Simulation summary

zincblende cadmium telluride, I_Te, charge +1, atom: Te with 4 Cd at 2.79 to 2.86 Å, 4.7 Å from the defect by r2SCAN => ground-state partial charge on tellurium from Bader analysis -0.59 e, change in Te Bader charge relative to the perfect crystal 0.01 e